Relaxed structures from a DFT study of W substituting for Al at the coincidence interface of Al-terminated θ-CuAl2(001) with Ti(0001)

They can include metastable forms and reference structures, such as a clean host or a free molecule. Learned potentials proposed many of the starting structures, and made any amorphous part.

A periodic cell (Al59Cu30Ti60W, net moment 0.2 μB), relaxed in r2SCAN with the first 33 atoms held:
150
Lattice="6.0007 6.0007 0 -12.0015 6.0007 0 -1.7239 -0.3663 21.6312" pbc="T T T"
Cu -4.832 5.656 0.276
Al -7.832 8.625 0.277
Al -4.163 10.399 0.41
Al -1.536 2.36 0.466
Ti 0.922 6.165 18.392
Ti -7.492 8.605 18.368
Ti -3.84 4.972 18.502
Ti -0.301 1.353 18.566
Ti -6.139 2.636 18.611
Ti 3.599 5.186 18.623
Ti -8.747 3.722 18.656
Ti -0.957 4.064 18.813
Ti -9.323 6.45 18.86
Ti -4.796 7.582 18.874
Ti 1.766 3.114 19.14
Ti -6.548 5.341 19.232
Ti -2.065 6.854 19.246
Ti -3.009 1.9 19.301
Ti -5.499 10.45 19.293
Cu -2.578 4.207 20.701
Cu 0.561 7.338 20.675
Cu -8.02 9.751 20.707
Al -4.906 3.702 20.839
Cu -11.01 6.674 20.825
Al 1.985 5.353 20.946
Al -6.831 7.6 20.859
Al -1.377 0.163 21.082
Al -0.518 2.738 21.098
Al -9.131 5.097 21.092
Al -7.426 2.849 21.201
Al -4.099 6.186 21.247
Cu -3.94 8.69 21.194
Al -0.828 5.589 21.53
Cu -3.816 7.795 1.307
Cu -6.87 10.839 1.307
Cu -0.989 4.81 1.39
Cu 2.066 7.719 1.388
Cu -10.016 7.768 1.388
Cu -6.721 4.501 1.48
Al -7.886 6.67 2.381
Al -5.966 8.672 2.453
Al 0.054 2.753 2.645
Al -2.976 3.773 2.59
Al 3.034 3.815 2.576
Al 1.087 5.72 2.648
Al 4.13 6.747 2.64
Al -1.935 6.781 2.59
Al -2.83 9.726 2.61
Al -10.823 5.682 2.672
Al -4.88 5.752 2.722
Al 0.05 8.588 2.715
Cu -6.882 10.706 3.727
Cu -3.887 1.736 3.794
Cu -6.92 4.768 3.835
Cu -0.946 4.76 3.78
Cu -9.886 7.732 3.766
Cu -3.95 7.802 3.759
Al -7.869 8.722 4.949
Al 0.057 0.758 4.975
Al -1.837 2.688 4.958
Al -4.864 3.803 4.991
Al 1.136 3.82 4.964
Al -8.945 5.716 5.002
Al -3.007 5.744 4.952
Al 3.067 5.663 4.967
Al -5.979 6.848 4.999
Al 0.025 6.825 4.979
Al -1.889 8.719 5.016
Al -4.881 9.794 4.988
Cu -0.958 4.786 6.15
Cu -3.888 1.732 6.168
Cu -6.895 4.77 6.229
Cu -9.915 7.77 6.165
Cu -3.929 7.792 6.191
Cu -6.885 10.733 6.179
Al -1.842 0.708 7.322
Al -0.017 2.728 7.268
Al -3.054 3.846 7.283
Al 1.177 5.616 7.275
Al -10.862 5.695 7.331
Al -7.752 6.929 7.309
Al -1.916 6.853 7.302
Al -5.901 2.69 7.362
Al 3.163 3.751 7.364
Al -4.923 5.836 7.361
Al -2.936 9.809 7.352
Al -5.785 8.887 7.614
Cu -1.045 4.896 8.538
Cu -3.78 1.666 8.551
Cu -9.956 7.752 8.579
Cu -6.877 4.701 8.674
Cu -3.862 7.815 8.757
Cu -6.819 10.765 8.841
Al -0.199 1.092 9.495
Al -3.46 5.578 9.646
Al -1.563 8.405 9.57
Al 0.696 3.654 9.741
Al 2.972 5.339 9.663
W -4.278 10.314 9.661
Al -2.182 3.138 9.781
Al -8.563 6.126 9.845
Al 0.499 6.479 9.751
Al -5.941 6.798 9.829
Al -8.004 8.733 9.802
Al -5.032 3.298 9.97
Ti -1.431 5.488 11.358
Ti -10.258 7.759 11.438
Ti -5.781 9.175 11.394
Ti -3.363 1.321 11.45
Ti -7.089 4.437 11.516
Ti -3.239 8.133 11.572
Ti -12.736 5.743 11.664
Ti 1.274 4.955 11.945
Ti -7.471 7.222 12.044
Ti -0.832 2.542 12.088
Ti -3.481 3.946 12.077
Ti -0.119 7.665 12.112
Ti -9.71 4.975 12.164
Ti -4.874 6.116 12.358
Ti -8.369 9.709 12.39
Ti -2.148 6.981 13.931
Ti -5.62 3.411 14.026
Ti -0.972 4.529 14.012
Ti 3.803 5.777 14.036
Ti -3.153 2.259 14.118
Ti 1.502 3.358 14.104
Ti -9.364 6.91 14.062
Ti -4.596 8.156 14.061
Ti -5.768 10.592 14.054
Ti -8.375 3.585 14.245
Ti -6.868 5.739 14.202
Ti 1.155 6.103 14.364
Ti -0.013 1.214 14.469
Ti -7.197 8.368 14.607
Ti -3.593 4.896 14.691
Ti -0.306 7.558 16.015
Ti -8.679 9.957 16.14
Ti -9.853 5.074 16.202
Ti -1.451 2.753 16.336
Ti -5.092 6.37 16.348
Ti -3.034 0.615 16.519
Ti -6.669 4.162 16.57
Ti 0.721 4.247 16.607
Ti -1.744 5.422 16.637
Ti -10.213 7.735 16.622
Ti -5.393 9.014 16.629
Ti -4.159 3.014 16.689
Ti -12.509 5.428 16.67
Ti -7.725 6.587 16.676
Ti -2.912 7.883 16.676

A slab (Al59Cu30Ti60W, net moment 6.5 μB), relaxed in r2SCAN with the first 33 atoms held:
150
Lattice="6.0007 6.0007 0 -12.0015 6.0007 0 0 0 32.61" pbc="T T F"
Ti -7.492 8.605 13.248
Ti 0.922 6.165 13.272
Ti -0.301 1.353 13.446
Ti -3.84 4.972 13.382
Ti 3.599 5.186 13.503
Ti -0.138 8.637 13.491
Ti -2.746 9.723 13.536
Ti -0.957 4.064 13.693
Ti -9.323 6.45 13.74
Ti -4.796 7.582 13.754
Ti 1.766 3.114 14.02
Ti -6.548 5.341 14.112
Ti -2.065 6.854 14.126
Ti -3.009 1.9 14.181
Ti -5.499 10.45 14.173
Cu -2.578 4.207 15.581
Cu 0.561 7.338 15.555
Cu -8.02 9.751 15.587
Al -4.906 3.702 15.719
Cu -11.01 6.674 15.705
Al -6.831 7.6 15.739
Al 1.985 5.353 15.826
Al -0.518 2.738 15.978
Al -9.131 5.097 15.972
Al 4.624 6.164 15.962
Al -4.099 6.186 16.127
Cu -3.94 8.69 16.074
Al -1.425 8.85 16.081
Al -0.828 5.589 16.41
Cu -6.556 5.29 16.787
Al -9.556 8.259 16.788
Al -5.887 10.033 16.922
Al -3.26 1.994 16.977
Ti -2.148 5.584 6.495
Ti -7.035 4.198 6.624
Ti 2.475 6.78 6.648
Ti 1.297 1.799 6.703
Ti 0.706 4.709 6.694
Ti 5.408 5.876 6.683
Ti -7.882 7.081 6.692
Ti -3.024 8.3 6.705
Ti -5.913 8.976 6.738
Ti -3.986 3.598 6.791
Ti -1.342 2.505 7.039
Ti -9.73 4.929 7.021
Ti 3.448 3.721 7.109
Ti -0.164 7.313 7.093
Ti -4.889 6.175 7.16
Ti -5.763 3.295 8.895
Ti -1.038 4.471 8.863
Ti 3.78 5.667 8.858
Ti -6.855 5.792 8.935
Ti -5.67 10.605 8.95
Ti -3.254 2.195 9.022
Ti 1.502 3.341 8.954
Ti -9.432 6.826 8.951
Ti -2.109 6.993 8.964
Ti -4.588 8.093 8.999
Ti 1.139 6.019 9.185
Ti -2.456 9.677 9.19
Ti -0.116 1.258 9.265
Ti -7.257 8.43 9.251
Ti -3.659 4.854 9.351
Ti 3.291 3.898 11.039
Ti -0.283 7.497 10.979
Ti -1.503 2.715 11.234
Ti -9.889 5.05 11.234
Ti -5.097 6.324 11.206
Ti -6.716 4.165 11.436
Ti 2.92 6.587 11.381
Ti 0.68 4.219 11.471
Ti -1.818 5.381 11.46
Ti -7.741 6.627 11.467
Ti -10.269 7.713 11.485
Ti -5.463 8.985 11.487
Ti -6.551 11.443 11.508
Ti -4.185 3.031 11.552
Ti -2.935 7.879 11.587
Cu 3.383 4.509 17.803
Cu -5.531 7.429 17.807
Cu 0.282 1.402 17.899
Cu -2.709 4.447 17.902
Cu 0.316 7.393 17.898
Cu -2.462 10.158 17.997
Al -9.591 6.352 18.922
Al -7.664 8.358 18.931
Al -1.635 2.412 19.127
Al -4.733 3.444 19.106
Al 1.307 3.451 19.094
Al -3.651 6.409 19.084
Al 2.381 6.433 19.141
Al -4.563 9.372 19.126
Al -6.625 5.412 19.245
Al -0.642 5.358 19.164
Al -1.698 8.245 19.231
Al -6.55 11.333 19.181
Cu 3.36 4.398 20.205
Cu 0.415 1.381 20.284
Cu -2.678 4.382 20.286
Cu -5.651 7.436 20.251
Cu 0.355 7.398 20.302
Cu -8.663 4.442 20.351
Al 4.277 6.445 21.445
Al -3.633 2.355 21.483
Al -0.609 3.416 21.501
Al -6.645 3.457 21.532
Al -4.71 5.344 21.453
Al 1.254 5.357 21.461
Al -1.705 6.422 21.494
Al -3.611 8.319 21.511
Al -9.585 8.378 21.497
Al -6.706 9.37 21.497
Al -4.75 11.302 21.5
Al -7.711 6.497 21.55
Cu 3.25 4.485 22.631
Cu 0.275 1.323 22.676
Cu -2.658 4.372 22.673
Cu -5.597 7.328 22.673
Cu 0.299 7.42 22.701
Cu -2.742 10.346 22.73
Al -1.757 2.305 23.845
Al -4.774 3.5 23.837
Al -0.578 5.3 23.834
W -7.792 8.296 23.77
Al -6.704 11.246 23.83
Al 1.351 3.322 23.856
Al -6.744 5.427 23.899
Al -3.597 6.406 23.853
Al -9.634 6.455 23.876
Al 2.316 6.464 23.852
Al -1.75 8.33 23.904
Al -4.824 9.376 23.867
Cu 0.26 1.322 25.142
Cu -2.666 4.358 25.111
Cu 3.244 4.406 25.138
Cu -5.675 7.336 25.172
Cu 0.288 7.406 25.151
Cu -2.741 10.343 25.197
Al -3.642 2.336 26.085
Al -0.58 3.435 26.07
Al -6.591 3.531 26.099
Al -4.693 5.321 26.142
Al 1.214 5.33 26.12
Al -1.728 6.396 26.113
Al -7.833 6.506 26.116
Al 4.156 6.46 26.091
Al -3.595 8.214 26.118
Al -9.644 8.296 26.135
Al -6.704 9.404 26.056
Al -4.838 11.246 26.072

A slab (Al59Cu30Ti60W, net moment 6.5 μB), relaxed in r2SCAN with the first 33 atoms held:
150
Lattice="6.0007 6.0007 0 -12.0015 6.0007 0 0 0 32.61" pbc="T T F"
Ti -7.492 8.605 13.248
Ti 0.922 6.165 13.272
Ti -0.301 1.353 13.446
Ti -3.84 4.972 13.382
Ti 3.599 5.186 13.503
Ti -0.138 8.637 13.491
Ti -2.746 9.723 13.536
Ti -0.957 4.064 13.693
Ti -9.323 6.45 13.74
Ti -4.796 7.582 13.754
Ti 1.766 3.114 14.02
Ti -6.548 5.341 14.112
Ti -2.065 6.854 14.126
Ti -3.009 1.9 14.181
Ti -5.499 10.45 14.173
Cu -2.578 4.207 15.581
Cu 0.561 7.338 15.555
Cu -8.02 9.751 15.587
Al -4.906 3.702 15.719
Cu -11.01 6.674 15.705
Al -6.831 7.6 15.739
Al 1.985 5.353 15.826
Al -0.518 2.738 15.978
Al -9.131 5.097 15.972
Al 4.624 6.164 15.962
Al -4.099 6.186 16.127
Cu -3.94 8.69 16.074
Al -1.425 8.85 16.081
Al -0.828 5.589 16.41
Cu -6.556 5.29 16.787
Al -9.556 8.259 16.788
Al -5.887 10.033 16.922
Al -3.26 1.994 16.977
Ti -2.149 5.581 6.497
Ti -7.035 4.196 6.625
Ti 2.477 6.781 6.649
Ti 1.298 1.8 6.702
Ti 0.708 4.71 6.695
Ti 5.411 5.876 6.684
Ti -7.882 7.08 6.692
Ti -3.024 8.299 6.705
Ti -5.913 8.977 6.737
Ti -3.987 3.598 6.792
Ti -1.341 2.506 7.037
Ti -9.729 4.928 7.021
Ti 3.449 3.72 7.108
Ti -0.163 7.313 7.093
Ti -4.891 6.174 7.161
Ti -5.763 3.295 8.896
Ti -1.036 4.47 8.863
Ti 3.781 5.666 8.858
Ti -6.856 5.79 8.935
Ti -9.432 6.826 8.95
Ti -3.252 2.194 9.022
Ti 1.503 3.341 8.954
Ti -2.108 6.992 8.964
Ti -4.589 8.092 8.999
Ti -5.669 10.604 8.951
Ti 1.14 6.019 9.185
Ti -7.256 8.428 9.25
Ti -2.456 9.675 9.19
Ti -0.116 1.258 9.264
Ti -3.658 4.854 9.351
Ti 3.294 3.897 11.037
Ti -0.283 7.496 10.978
Ti -1.501 2.715 11.235
Ti -9.887 5.049 11.232
Ti -5.098 6.322 11.205
Ti -6.717 4.164 11.437
Ti 2.922 6.585 11.38
Ti 0.682 4.22 11.471
Ti -1.817 5.38 11.46
Ti -7.74 6.627 11.468
Ti -10.269 7.712 11.486
Ti -5.464 8.985 11.486
Ti -6.548 11.444 11.509
Ti -4.185 3.03 11.552
Ti -2.936 7.877 11.586
Cu 3.394 4.498 17.816
Cu -5.535 7.442 17.807
Cu 0.269 1.41 17.885
Cu -2.697 4.448 17.898
Cu 0.301 7.41 17.91
Cu -2.448 10.131 17.989
Al -9.599 6.297 18.857
Al -7.701 8.323 18.933
Al -1.659 2.395 19.128
Al -4.692 3.427 19.136
Al 1.287 3.495 19.06
Al -3.69 6.386 19.095
Al 2.371 6.417 19.148
Al -4.548 9.356 19.133
Al -6.583 5.377 19.246
Al -0.66 5.393 19.184
Al -6.534 11.337 19.165
Al -1.706 8.233 19.276
Cu 0.404 1.394 20.245
Cu 3.383 4.396 20.223
Cu -8.636 4.382 20.346
Cu -2.66 4.385 20.283
Cu -5.688 7.449 20.252
Cu 0.355 7.399 20.336
Al 2.392 2.403 21.431
Al -6.614 9.471 21.434
Al -3.572 2.37 21.487
Al -0.579 3.445 21.459
Al -6.53 3.505 21.533
Al -10.635 5.371 21.476
Al -4.626 5.446 21.545
Al 1.3 5.379 21.507
Al -7.711 6.504 21.483
Al 4.333 6.46 21.453
Al -1.729 6.443 21.56
Al -3.602 8.304 21.571
Cu 0.394 1.39 22.642
Cu 3.349 4.453 22.639
Cu -2.567 4.346 22.688
Cu -8.571 4.469 22.718
Cu -5.721 7.499 22.678
Cu 0.423 7.48 22.73
Al -1.623 2.34 23.843
Al 1.286 3.502 23.8
W -3.531 6.535 23.824
Al -7.72 8.436 23.845
Al -6.536 11.318 23.794
Al -4.614 3.569 23.876
Al -6.498 5.456 23.87
Al -0.651 5.481 23.896
Al -9.554 6.505 23.855
Al 2.456 6.497 23.859
Al -1.681 8.371 23.894
Al -4.572 9.403 23.891
Cu 0.412 1.405 25.088
Cu 3.356 4.459 25.097
Cu -2.557 4.406 25.188
Cu -8.575 4.491 25.179
Cu -5.658 7.503 25.184
Cu 0.445 7.486 25.191
Al -3.408 2.302 26.1
Al 2.38 2.446 26.115
Al -0.525 3.433 26.128
Al -6.499 3.566 26.092
Al 1.267 5.341 26.07
Al -4.647 5.421 26.071
Al 4.404 6.431 26.097
Al -7.752 6.627 26.108
Al -1.702 6.567 26.127
Al -3.511 8.357 26.136
Al -6.607 9.542 26.129
Al -4.697 11.329 26.081

A slab (Al59Cu30Ti60W, net moment 6.5 μB), relaxed in r2SCAN with the first 33 atoms held:
150
Lattice="6.0007 6.0007 0 -12.0015 6.0007 0 0 0 32.61" pbc="T T F"
Ti -7.492 8.605 13.248
Ti 0.922 6.165 13.272
Ti -0.301 1.353 13.446
Ti -3.84 4.972 13.382
Ti 3.599 5.186 13.503
Ti -0.138 8.637 13.491
Ti -2.746 9.723 13.536
Ti -0.957 4.064 13.693
Ti -9.323 6.45 13.74
Ti -4.796 7.582 13.754
Ti 1.766 3.114 14.02
Ti -6.548 5.341 14.112
Ti -2.065 6.854 14.126
Ti -3.009 1.9 14.181
Ti -5.499 10.45 14.173
Cu -2.578 4.207 15.581
Cu 0.561 7.338 15.555
Cu -8.02 9.751 15.587
Al -4.906 3.702 15.719
Cu -11.01 6.674 15.705
Al -6.831 7.6 15.739
Al 1.985 5.353 15.826
Al -0.518 2.738 15.978
Al -9.131 5.097 15.972
Al 4.624 6.164 15.962
Al -4.099 6.186 16.127
Cu -3.94 8.69 16.074
Al -1.425 8.85 16.081
Al -0.828 5.589 16.41
Cu -6.556 5.29 16.787
Al -9.556 8.259 16.788
Al -5.887 10.033 16.922
Al -3.26 1.994 16.977
Ti -2.151 5.58 6.5
Ti -7.035 4.196 6.624
Ti 2.477 6.779 6.649
Ti 1.299 1.8 6.701
Ti 0.706 4.708 6.694
Ti 5.411 5.876 6.683
Ti -7.882 7.081 6.692
Ti -3.023 8.298 6.706
Ti -5.912 8.976 6.737
Ti -3.988 3.596 6.79
Ti -1.342 2.506 7.038
Ti -9.729 4.928 7.021
Ti 3.45 3.721 7.109
Ti -0.163 7.313 7.095
Ti -4.891 6.174 7.161
Ti -5.764 3.295 8.896
Ti -1.035 4.47 8.864
Ti 3.783 5.666 8.858
Ti -6.857 5.79 8.935
Ti -3.253 2.194 9.022
Ti 1.503 3.341 8.953
Ti -9.432 6.827 8.95
Ti -2.108 6.992 8.966
Ti -4.589 8.092 8.998
Ti -5.669 10.604 8.95
Ti 1.141 6.019 9.184
Ti -2.457 9.675 9.192
Ti -0.115 1.258 9.263
Ti -3.658 4.853 9.349
Ti -7.256 8.428 9.251
Ti 3.293 3.898 11.038
Ti -0.283 7.496 10.979
Ti -1.501 2.715 11.233
Ti -9.888 5.05 11.234
Ti -5.096 6.322 11.203
Ti -6.716 4.165 11.437
Ti 2.922 6.585 11.381
Ti 0.68 4.22 11.469
Ti -1.818 5.38 11.459
Ti -7.74 6.627 11.469
Ti -10.268 7.713 11.485
Ti -5.463 8.984 11.487
Ti -6.549 11.443 11.508
Ti -4.184 3.029 11.554
Ti -2.935 7.877 11.588
Cu 3.386 4.51 17.8
Cu -5.553 7.423 17.823
Cu 0.238 1.407 17.872
Cu -2.739 4.467 17.918
Cu 0.31 7.391 17.915
Cu -2.44 10.143 17.985
Al -9.629 6.325 18.87
Al 1.282 3.476 19.037
Al -7.711 8.339 18.958
Al -4.721 3.425 19.125
Al -3.678 6.436 19.129
Al -4.545 9.344 19.094
Al -6.554 11.331 19.141
Al -1.681 2.421 19.164
Al -6.629 5.42 19.244
Al -0.66 5.38 19.183
Al 2.365 6.421 19.171
Al -1.707 8.24 19.25
Cu 0.357 1.391 20.224
Cu 3.365 4.392 20.2
Cu -8.682 4.432 20.33
Cu -2.685 4.414 20.323
Cu 0.351 7.392 20.338
Cu -5.697 7.468 20.284
Al 4.278 6.467 21.424
Al -3.638 2.384 21.532
Al 2.272 2.477 21.502
Al -6.653 3.499 21.521
Al -0.607 3.468 21.521
Al 1.277 5.33 21.523
Al -10.722 5.391 21.456
Al -4.774 5.423 21.491
Al -1.757 6.497 21.52
Al -7.809 6.555 21.482
Al -6.644 9.48 21.453
Al -3.665 8.396 21.554
Cu 0.264 1.384 22.625
Cu 3.36 4.482 22.628
Cu -8.717 4.48 22.719
Cu -2.762 4.463 22.702
Cu -5.744 7.468 22.707
Cu 0.293 7.49 22.724
Al -1.71 2.431 23.841
W 1.14 3.603 23.776
Al 5.35 5.392 23.82
Al -9.713 6.579 23.833
Al -7.841 8.455 23.831
Al -4.801 3.539 23.911
Al -6.693 5.446 23.888
Al -0.683 5.428 23.874
Al 2.307 6.438 23.859
Al -3.67 6.519 23.87
Al -1.757 8.411 23.893
Al -4.766 9.512 23.905
Cu 0.244 1.453 25.105
Cu 3.283 4.487 25.122
Cu -8.762 4.483 25.177
Cu -2.769 4.457 25.165
Cu -5.75 7.51 25.171
Cu 0.291 7.508 25.198
Al 2.252 2.47 26.038
Al -3.529 2.282 26.059
Al -6.668 3.609 26.137
Al -0.65 3.557 26.085
Al -10.832 5.422 26.101
Al -4.837 5.44 26.134
Al 1.169 5.365 26.09
Al -7.894 6.631 26.07
Al -3.546 8.279 26.088
Al -6.664 9.591 26.096
Al -1.688 6.419 26.214
Al 4.301 6.436 26.154

A slab (Al59Cu30Ti60W, net moment 7 μB), relaxed in r2SCAN with the first 33 atoms held:
150
Lattice="6.0007 6.0007 0 -12.0015 6.0007 0 0 0 32.61" pbc="T T F"
Ti -7.492 8.605 13.248
Ti 0.922 6.165 13.272
Ti -0.301 1.353 13.446
Ti -3.84 4.972 13.382
Ti 3.599 5.186 13.503
Ti -0.138 8.637 13.491
Ti -2.746 9.723 13.536
Ti -0.957 4.064 13.693
Ti -9.323 6.45 13.74
Ti -4.796 7.582 13.754
Ti 1.766 3.114 14.02
Ti -6.548 5.341 14.112
Ti -2.065 6.854 14.126
Ti -3.009 1.9 14.181
Ti -5.499 10.45 14.173
Cu -2.578 4.207 15.581
Cu 0.561 7.338 15.555
Cu -8.02 9.751 15.587
Al -4.906 3.702 15.719
Cu -11.01 6.674 15.705
Al -6.831 7.6 15.739
Al 1.985 5.353 15.826
Al -0.518 2.738 15.978
Al -9.131 5.097 15.972
Al 4.624 6.164 15.962
Al -4.099 6.186 16.127
Cu -3.94 8.69 16.074
Al -1.425 8.85 16.081
Al -0.828 5.589 16.41
Cu -6.556 5.29 16.787
Al -9.556 8.259 16.788
Al -5.887 10.033 16.922
Al -3.26 1.994 16.977
Ti -2.149 5.581 6.499
Ti -7.034 4.196 6.623
Ti 2.476 6.779 6.649
Ti 1.299 1.8 6.702
Ti 0.707 4.708 6.694
Ti 5.41 5.877 6.683
Ti -7.879 7.081 6.693
Ti -3.022 8.298 6.706
Ti -5.911 8.979 6.736
Ti -3.988 3.596 6.79
Ti -1.341 2.506 7.039
Ti -9.728 4.928 7.021
Ti 3.449 3.722 7.108
Ti -0.164 7.311 7.093
Ti -4.89 6.174 7.16
Ti -5.764 3.294 8.895
Ti -1.035 4.47 8.865
Ti 3.783 5.667 8.859
Ti -6.855 5.79 8.935
Ti -3.253 2.195 9.022
Ti 1.504 3.341 8.954
Ti -9.431 6.826 8.95
Ti -2.108 6.992 8.966
Ti -4.589 8.092 8.998
Ti -5.668 10.606 8.951
Ti 1.141 6.019 9.184
Ti -7.256 8.429 9.249
Ti -2.457 9.676 9.191
Ti -0.115 1.259 9.264
Ti -3.657 4.853 9.348
Ti 3.294 3.898 11.037
Ti -0.283 7.496 10.979
Ti -1.501 2.715 11.234
Ti -9.887 5.05 11.233
Ti -5.095 6.322 11.203
Ti -6.716 4.165 11.437
Ti 2.921 6.585 11.381
Ti 0.681 4.22 11.47
Ti -1.818 5.38 11.461
Ti -7.739 6.628 11.468
Ti -10.268 7.713 11.486
Ti -5.463 8.984 11.486
Ti -6.549 11.444 11.509
Ti -4.184 3.031 11.552
Ti -2.935 7.878 11.587
Cu 3.399 4.5 17.8
Cu -5.54 7.417 17.827
Cu 0.247 1.406 17.874
Cu -2.715 4.461 17.917
Cu 0.307 7.403 17.909
Cu -2.442 10.148 17.988
Al -9.616 6.321 18.859
Al -7.697 8.318 18.944
Al 1.27 3.493 19.033
Al -4.697 3.421 19.13
Al -3.656 6.424 19.128
Al 2.362 6.414 19.148
Al -4.538 9.347 19.098
Al -1.68 2.413 19.156
Al -6.591 5.384 19.24
Al -0.669 5.4 19.181
Al -6.54 11.331 19.164
Al -1.7 8.242 19.252
Cu 0.375 1.405 20.226
Cu 3.361 4.379 20.19
Cu -8.661 4.419 20.334
Cu -2.684 4.405 20.335
Cu 0.366 7.41 20.335
Cu -5.674 7.453 20.279
Al 4.298 6.46 21.421
Al -9.624 8.371 21.385
Al -3.595 2.357 21.528
Al -6.618 3.467 21.535
Al -0.631 3.466 21.512
Al -10.696 5.391 21.477
Al -4.722 5.389 21.513
Al 1.279 5.359 21.488
Al -1.705 6.449 21.546
Al -7.716 6.481 21.498
Al -6.62 9.47 21.452
Al -3.623 8.373 21.555
Cu 0.346 1.436 22.623
Cu 3.317 4.41 22.584
Cu -8.677 4.44 22.727
Cu -2.675 4.411 22.75
Cu -5.673 7.44 22.7
Cu 0.352 7.431 22.738
Al 1.276 3.488 23.751
Al 5.272 5.478 23.817
Al -9.635 6.502 23.844
Al -7.738 8.388 23.805
Al -1.686 2.376 23.932
Al -4.748 3.518 23.912
Al -6.651 5.428 23.895
Al -0.601 5.396 23.913
Al -3.633 6.51 23.874
Al 2.408 6.463 23.867
Al -1.75 8.404 23.891
Al -4.804 9.554 23.863
Cu 3.253 4.393 25.018
Cu 0.362 1.533 25.092
Cu -2.653 4.449 25.212
Cu -8.773 4.48 25.208
Cu -5.714 7.514 25.178
Cu 0.274 7.473 25.166
W 4.149 6.582 25.954
Al 2.393 2.397 26.079
Al -6.629 3.582 26.122
Al -0.37 3.693 26.125
Al -4.763 5.414 26.135
Al -7.784 6.564 26.122
Al -3.606 8.348 26.119
Al -6.748 9.61 26.098
Al -4.941 11.44 26.074
Al -3.658 2.375 26.176
Al -1.747 6.518 26.172
Al 1.567 5.647 26.391

A slab (Al59Cu30Ti60W, net moment 6.5 μB), relaxed in r2SCAN with the first 33 atoms held:
150
Lattice="6.0007 6.0007 0 -12.0015 6.0007 0 0 0 32.61" pbc="T T F"
Ti -7.492 8.605 13.248
Ti 0.922 6.165 13.272
Ti -0.301 1.353 13.446
Ti -3.84 4.972 13.382
Ti 3.599 5.186 13.503
Ti -0.138 8.637 13.491
Ti -2.746 9.723 13.536
Ti -0.957 4.064 13.693
Ti -9.323 6.45 13.74
Ti -4.796 7.582 13.754
Ti 1.766 3.114 14.02
Ti -6.548 5.341 14.112
Ti -2.065 6.854 14.126
Ti -3.009 1.9 14.181
Ti -5.499 10.45 14.173
Cu -2.578 4.207 15.581
Cu 0.561 7.338 15.555
Cu -8.02 9.751 15.587
Al -4.906 3.702 15.719
Cu -11.01 6.674 15.705
Al -6.831 7.6 15.739
Al 1.985 5.353 15.826
Al -0.518 2.738 15.978
Al -9.131 5.097 15.972
Al 4.624 6.164 15.962
Al -4.099 6.186 16.127
Cu -3.94 8.69 16.074
Al -1.425 8.85 16.081
Al -0.828 5.589 16.41
Cu -6.556 5.29 16.787
Al -9.556 8.259 16.788
Al -5.887 10.033 16.922
Al -3.26 1.994 16.977
W 0.008 7.358 5.26
Ti -4.362 3.344 6.525
Ti -6.937 3.983 6.451
Ti 0.592 4.871 6.603
Ti -2.152 5.54 6.643
Ti 2.365 6.72 6.571
Ti -2.785 8.203 6.632
Ti 1.315 1.854 6.652
Ti 5.446 5.905 6.679
Ti -7.814 7.011 6.657
Ti -5.801 9.035 6.656
Ti -1.334 2.561 7.012
Ti -9.675 4.889 7.015
Ti 3.464 3.736 7.057
Ti -4.943 6.109 7.145
Ti -0.181 7.368 7.554
Ti 3.819 5.713 8.838
Ti -3.282 2.216 8.943
Ti 1.519 3.369 8.894
Ti -0.979 4.487 8.928
Ti -6.913 5.778 8.93
Ti -9.422 6.856 8.899
Ti -4.598 8.1 8.926
Ti -5.654 10.61 8.931
Ti -5.748 3.411 9.047
Ti -2.208 6.944 9.129
Ti -0.087 1.282 9.22
Ti -7.237 8.43 9.177
Ti -2.446 9.622 9.178
Ti -3.619 4.817 9.328
Ti 1.227 5.962 9.348
Ti 3.319 3.92 10.982
Ti -0.29 7.507 10.993
Ti -5.083 6.318 11.148
Ti -1.492 2.715 11.19
Ti -9.865 5.066 11.187
Ti 2.981 6.597 11.392
Ti -6.729 4.187 11.48
Ti 0.702 4.183 11.49
Ti -1.8 5.376 11.518
Ti -7.73 6.65 11.462
Ti -10.243 7.715 11.476
Ti -5.46 8.987 11.461
Ti -6.517 11.453 11.506
Ti -4.17 3.023 11.562
Ti -2.944 7.877 11.626
Cu 3.401 4.487 17.825
Cu -5.538 7.423 17.819
Cu 0.265 1.404 17.892
Cu -2.71 4.449 17.91
Cu 0.333 7.378 17.907
Cu -2.441 10.131 17.978
Al -9.607 6.302 18.855
Al -7.693 8.312 18.953
Al -4.695 3.414 19.136
Al 1.293 3.471 19.07
Al -3.657 6.411 19.108
Al -4.543 9.351 19.103
Al -1.656 2.405 19.151
Al -6.588 5.373 19.226
Al -0.638 5.372 19.175
Al 2.385 6.406 19.162
Al -1.677 8.227 19.234
Al -6.54 11.329 19.176
Cu 3.379 4.373 20.244
Cu 0.388 1.385 20.265
Cu -8.641 4.405 20.314
Cu -2.664 4.399 20.314
Cu -5.669 7.435 20.266
Cu 0.378 7.387 20.33
Al -3.594 2.352 21.52
Al 2.378 2.379 21.47
Al -6.589 3.434 21.523
Al -0.601 3.453 21.501
Al 1.309 5.345 21.513
Al -10.675 5.359 21.464
Al -4.707 5.362 21.491
Al -1.677 6.438 21.544
Al 4.316 6.439 21.48
Al -7.719 6.472 21.497
Al -3.592 8.334 21.522
Al -6.602 9.451 21.462
Cu 0.351 1.38 22.673
Cu -8.65 4.397 22.685
Cu -2.66 4.405 22.717
Cu 3.367 4.408 22.674
Cu -5.653 7.409 22.665
Cu 0.368 7.401 22.753
Al -1.684 2.329 23.819
Al 1.298 3.443 23.839
Al -6.591 5.356 23.837
Al -9.603 6.459 23.839
Al -7.706 8.363 23.831
Al -4.745 9.498 23.813
Al -4.681 3.435 23.944
Al -0.601 5.353 23.916
Al 2.423 6.43 23.858
Al -3.601 6.485 23.856
Al -1.691 8.366 23.889
Al 5.324 5.416 23.965
Cu 0.361 1.418 25.122
Cu -8.668 4.422 25.128
Cu 3.316 4.382 25.133
Cu -5.669 7.437 25.112
Cu -2.672 4.417 25.173
Cu 0.386 7.416 25.237
Al -3.292 2.106 26.028
Al -0.623 3.428 26.147
Al -6.582 3.543 26.115
Al 1.241 5.256 26.117
Al -4.751 5.386 26.103
Al -7.73 6.495 26.092
Al -1.769 6.525 26.13
Al -9.596 8.337 26.14
Al -3.631 8.382 26.11
Al -6.599 9.493 26.098
Al -4.745 11.325 26.091
